Relaxed structures from a DFT study of the aqueous equilibrium [TaO(OH)4(H2O)]⁻ + C6H6O ⇌ [Ta(C6H5O)(OH)5]⁻ + H2O; ligand, in any protonation state: phenolate

They can include metastable forms and fragments. Learned potentials proposed many of the starting structures.

A dissolved species (6 C, 10 H, 6 O and 1 Ta atoms, charge -1, singlet), relaxed in B3LYP-D4 in a continuum of water:
23
pbc="F F F"
Ta 0.676 -2.093 0.499
O 0.602 -0.328 -0.439
C -0.061 0.833 -0.531
C 0.004 1.57 -1.73
C -0.676 2.783 -1.849
C -1.43 3.286 -0.781
C -1.495 2.556 0.412
C -0.82 1.339 0.543
H 0.593 1.173 -2.561
H -0.617 3.342 -2.787
H -1.962 4.235 -0.878
H -2.079 2.936 1.254
H -0.87 0.773 1.475
O 2.674 -2.178 0.155
O -1.324 -2.008 0.468
O 1.07 -1.088 2.196
O 0.505 -3.647 1.705
O 0.654 -3.247 -1.128
H 3.213 -1.679 0.785
H -1.783 -1.332 -0.051
H 1.281 -0.147 2.113
H 0.36 -3.54 2.656
H 1.485 -3.538 -1.528

A dissolved species (6 C, 8 H, 5 O and 1 Ta atoms, charge -1, singlet), relaxed in B3LYP-D4 in a continuum of water:
20
pbc="F F F"
Ta -0.211 0.196 -2.584
O -0.54 0.68 -0.641
C -0.094 0.356 0.583
C 1.236 -0.062 0.796
C 1.674 -0.386 2.084
C 0.805 -0.3 3.177
C -0.516 0.117 2.968
C -0.966 0.441 1.686
H 1.917 -0.123 -0.056
H 2.709 -0.708 2.231
H 1.152 -0.555 4.181
H -1.207 0.189 3.813
H -1.997 0.765 1.52
O -0.568 -0.574 -4.371
O 1.4 0.902 -2.859
O -1.625 1.568 -2.935
O 0.004 -1.673 -1.906
H 0.107 -1.837 -0.957
H -1.923 2.112 -2.191
H -1.358 -1.11 -4.539

A dissolved species (6 C, 10 H, 6 O and 1 Ta atoms, charge -1, singlet), relaxed in B3LYP-D4 in a continuum of water:
23
pbc="F F F"
Ta 0.807 -1.917 0.71
O 0.849 -0.052 -0.106
C 0.02 0.968 -0.361
C 0.3 2.249 0.157
C -0.555 3.32 -0.109
C -1.703 3.14 -0.892
C -1.984 1.871 -1.41
C -1.135 0.791 -1.151
H 1.196 2.386 0.768
H -0.323 4.307 0.301
H -2.37 3.981 -1.097
H -2.874 1.716 -2.026
H -1.349 -0.198 -1.563
O 2.662 -2.064 0.012
O -1.034 -1.448 1.233
O 1.523 -1.315 2.48
O 0.726 -3.733 1.534
O 0.128 -2.761 -0.986
H 3.061 -1.44 -0.609
H -1.517 -0.65 0.975
H 2.45 -1.46 2.716
H 0.378 -4.446 0.98
H 0.745 -3.244 -1.554

A dissolved species (6 C, 10 H, 6 O and 1 Ta atoms, charge -1, singlet), relaxed in B3LYP-D4 in a continuum of water:
23
pbc="F F F"
Ta 2.192 0.517 1.023
O 0.322 -0.256 1.251
C -0.848 -0.226 0.599
C -1.189 -1.249 -0.31
C -2.407 -1.206 -0.994
C -3.305 -0.151 -0.789
C -2.973 0.862 0.117
C -1.759 0.83 0.809
H -0.491 -2.075 -0.463
H -2.656 -2.008 -1.695
H -4.255 -0.122 -1.328
H -3.668 1.688 0.292
H -1.503 1.615 1.526
O 1.937 -0.453 -1.271
O 2.906 -1.329 1.356
O 2.469 1.2 2.649
O 3.87 1.18 0.177
O 1.236 2.002 0.041
H 1.014 -0.429 -1.576
H 2.211 -1.377 -1.38
H 2.656 -2.069 0.786
H 3.97 1.073 -0.78
H 0.272 1.981 -0.041

A dissolved species (6 C, 10 H, 6 O and 1 Ta atoms, charge -1, singlet), relaxed in B3LYP-D4 in a continuum of water:
23
pbc="F F F"
Ta -0.207 1.914 -1.074
O -0.024 0.726 0.538
C 0.083 -0.583 0.818
C -1.07 -1.382 0.94
C -0.952 -2.745 1.23
C 0.307 -3.329 1.404
C 1.454 -2.533 1.288
C 1.35 -1.171 0.998
H -2.052 -0.919 0.811
H -1.856 -3.354 1.321
H 0.395 -4.394 1.632
H 2.444 -2.978 1.426
H 2.242 -0.547 0.909
O 0.346 3.455 0.081
O 1.741 1.577 -1.458
O -0.983 0.296 -1.947
O -0.161 2.805 -2.84
O -2.083 2.545 -0.761
H -0.268 3.907 0.675
H 2.244 1.117 -0.77
H -1.263 -0.478 -1.438
H 0.586 2.676 -3.441
H -2.273 3.396 -0.343

A dissolved species (6 C, 8 H, 5 O and 1 Ta atoms, charge -1, singlet), relaxed in B3LYP-D4 in a continuum of water:
20
pbc="F F F"
Ta 1.438 -0.933 -1.752
O 0.495 -0.848 0.021
C -0.221 -0.012 0.792
C 0.017 1.377 0.784
C -0.731 2.222 1.608
C -1.723 1.705 2.45
C -1.961 0.325 2.458
C -1.22 -0.53 1.638
H 0.793 1.778 0.128
H -0.534 3.298 1.591
H -2.306 2.37 3.091
H -2.732 -0.093 3.11
H -1.403 -1.607 1.641
O 2.176 -2.699 -1.244
O 1.479 -1.482 -3.689
O 2.826 0.167 -1.58
O -0.141 0.142 -2.371
H 2.246 -2.012 -3.954
H -0.184 0.347 -3.316
H 1.684 -3.517 -1.406

A dissolved species (6 C, 8 H, 5 O and 1 Ta atoms, charge -1, singlet), relaxed in B3LYP-D4 in a continuum of water:
20
pbc="F F F"
Ta 1.055 -2.011 1.01
O 0.549 -0.07 0.806
C -0.191 0.751 0.045
C 0.06 2.137 0.076
C -0.706 3.01 -0.699
C -1.731 2.523 -1.52
C -1.983 1.146 -1.553
C -1.224 0.263 -0.78
H 0.861 2.513 0.718
H -0.498 4.083 -0.662
H -2.327 3.209 -2.127
H -2.78 0.752 -2.189
H -1.421 -0.811 -0.805
O 2.307 -3.57 1.001
O -0.529 -2.777 1.27
O 1.844 -1.5 2.773
O 1.465 -1.878 -0.948
H 2.2 -4.236 1.696
H 1.38 -0.828 3.295
H 1.669 -2.705 -1.407

A dissolved species with 12 outer waters (6 C, 34 H, 18 O and 1 Ta atoms, charge -1, singlet), relaxed in B3LYP-D4 in a continuum of water:
59
pbc="F F F"
Ta -0.523 -1.347 0.179
O -0.405 0.402 -0.925
C -0.867 1.66 -0.839
C -0.15 2.71 -1.451
C -0.607 4.027 -1.363
C -1.784 4.331 -0.67
C -2.501 3.293 -0.064
C -2.054 1.971 -0.143
H 0.775 2.483 -1.983
H -0.032 4.825 -1.842
H -2.138 5.363 -0.602
H -3.422 3.511 0.483
H -2.614 1.17 0.337
O 1.523 -1.328 0.118
O -2.478 -1.317 -0.187
O -0.491 -0.188 1.76
O -0.696 -2.872 1.355
O -0.341 -2.483 -1.49
H 1.95 -0.445 0.231
H -2.835 -0.857 -0.982
H -0.066 0.697 1.822
H -0.754 -2.864 2.344
H 0.536 -2.752 -1.803
O -4.142 -0.832 1.865
H -3.529 -1.025 1.103
H -4.818 -1.524 1.824
O -2.827 -0.857 4.252
H -3.499 -1.013 4.932
H -3.323 -0.857 3.392
O 2.881 1.058 0.46
H 3.141 1.319 -0.457
H 3.669 0.648 0.887
O 3.079 -2.497 1.966
H 2.447 -2.152 1.277
H 3.41 -3.335 1.609
O 3.402 1.654 -2.173
H 2.648 1.148 -2.57
H 3.22 2.582 -2.384
O 2.535 -2.258 -2.149
H 3.486 -2.435 -2.127
H 2.289 -1.928 -1.237
O 4.821 -0.369 1.812
H 4.277 -1.194 1.881
H 5.592 -0.621 1.281
O 0.888 2.244 1.891
H 1.651 1.898 1.365
H 0.42 2.834 1.28
O -3.367 -0.099 -2.541
H -3.169 0.84 -2.402
H -2.6 -0.447 -3.062
O 1.334 0.089 -3.08
H 1.794 -0.762 -2.908
H 0.731 0.191 -2.305
O -1.233 -1.307 -3.773
H -0.479 -0.703 -3.903
H -0.968 -1.799 -2.951
O -0.903 -2.774 4.059
H -1.257 -3.6 4.422
H -1.627 -2.106 4.184

A dissolved species with 12 outer waters (6 C, 34 H, 18 O and 1 Ta atoms, charge -1, singlet), relaxed in B3LYP-D4 in a continuum of water:
59
pbc="F F F"
Ta -0.454 -0.856 -0.264
O -0.355 0.726 -1.499
C -0.495 2.052 -1.578
C 0.408 2.8 -2.359
C 0.286 4.191 -2.439
C -0.734 4.857 -1.75
C -1.635 4.114 -0.977
C -1.523 2.724 -0.886
H 1.204 2.275 -2.893
H 0.998 4.757 -3.046
H -0.826 5.944 -1.814
H -2.436 4.622 -0.434
H -2.221 2.145 -0.28
O 1.524 -1.196 -0.512
O -2.441 -0.72 -0.336
O -0.036 0.43 1.192
O -0.691 -2.244 1.101
O -0.552 -2.082 -1.882
H 2.138 -0.612 -0.011
H -2.897 -0.3 -1.102
H 0.442 1.273 1.024
H -0.137 -2.476 1.88
H 0.289 -2.431 -2.21
O 1.214 -0.343 3.508
H 1.01 -1.301 3.578
H 0.757 -0.062 2.676
O 4.95 0.229 -1.686
H 4.152 -0.04 -2.208
H 5.247 1.059 -2.088
O 1.643 2.65 0.802
H 2.358 1.98 0.658
H 1.437 2.989 -0.084
O -1.849 -3.832 4.428
H -1.938 -4.767 4.668
H -2.349 -3.732 3.574
O 3.377 0.578 0.562
H 4.082 0.488 -0.119
H 3.742 0.314 1.44
O 0.554 -3.032 3.442
H -0.26 -3.402 3.874
H 1.193 -3.759 3.395
O 3.897 -0.175 3.142
H 2.919 -0.22 3.324
H 4.227 0.541 3.706
O 2.625 -0.635 -2.893
H 2.158 -0.873 -2.043
H 2.117 0.109 -3.249
O -1.733 -0.961 -4.047
H -1.094 -0.325 -4.404
H -1.271 -1.378 -3.27
O -3.629 0.365 -2.593
H -2.992 -0.086 -3.204
H -4.489 -0.039 -2.785
O -4.34 -1.065 1.552
H -5.185 -1.113 1.08
H -3.659 -0.905 0.843
O -2.972 -3.461 1.984
H -2.153 -3.078 1.581
H -3.606 -2.71 1.929
